r2SCAN+U shifted to the HSE06 gap run on F6Na2U [P-3] finished: n_o(589 nm) = 1.53, index of refraction for c-polarized light (589 nm) = 1.55
r2SCAN shifted to the HSE06 gap run on YAl7N8 [Cm] finished: refractive index at 589 nm nearly normal to the ab plane = 2.13, refractive index at 589 nm for light polarized along b = 2.13, n(589 nm) at 3° from the a axis = 2.14
r2SCAN+rVV10 shifted to the HSE06 gap run on PbPuRb2Se4 [P2/m] finished: n(589 nm) for E ⊥ bc = 2.45, index of refraction for c-polarized light (589 nm) = 2.49, refractive index at 589 nm for light polarized along b = 2.61
r2SCAN+rVV10 shifted to the HSE06 gap run on Cs3Nd2TbTe6 [C2/m] finished: index of refraction at 589 nm for light polarized perpendicular to the ab-plane = 2.63, refractive index at 589 nm for light polarized along b = 2.88, refractive index along the a axis at 589 nm = 2.88
r2SCAN+rVV10 shifted to the HSE06 gap run on C16H8Br2N2 [Cc] finished: refractive index at 43° from [001] at a wavelength of 589 nm = 1.57, n(589 nm) at 31° from the a axis = 2.28, refractive index at 589 nm for light polarized along b = 2.62
r2SCAN shifted to the HSE06 gap run on BaGa2O6Ti [C2/c] finished: refractive index at 589 nm for light polarized along b = 1.80, n(589 nm) for E ⊥ bc = 1.81, index of refraction for c-polarized light (589 nm) = 1.90
r2SCAN shifted to the HSE06 gap run on NdO2Rb [R-3m] finished: n_o(589 nm) = 1.92, index of refraction for c-polarized light (589 nm) = 1.83
r2SCAN shifted to the HSE06 gap run on tetragonal perovskite HfO3Sr finished: n_o(589 nm) = 1.98, index of refraction for c-polarized light (589 nm) = 2.00